Crystal  Symmetry  System  Functional  Remark  Energy to form one repeat length of step edge [meV]  Step formation energy β per unit length [meV/Å]
cobalt metal  P6_3/mmc  [1-210]-oriented step edge, as found on vicinal surfaces inclined toward (10-10), on the (10-11) face, (40-43) vicinal slab, no reconstruction, step height 1 layer, terrace width 17.0 Å, short first interlayer spacing on the terrace, lowest-energy step-edge termination (PBEsol), minimum coordination number 8 at Co  r2SCAN+rVV10 on rescaled PBEsol geometries  this method missed its lab check; a single point with large forces left, so relaxing it would change the energy; depends on the convention for the terraces' area, here their perpendicular projection  113  45.7